Simulation summary

ThBiAs (space group P4/nmm) by r2SCAN → volume per atom 28.2 Å^3/atom
tetragonal perovskite TiSnO3 by r²SCAN+rVV10 → volume per atom 12.9 Å^3/atom
orthorhombic TaO(AsO4) (space group Pnma) by r2SCAN → volume per atom 13.7 Å^3/atom
trigonal NaLiSi2C4 (space group P3m1) by r²SCAN+rVV10 → volume per atom 16.4 Å^3/atom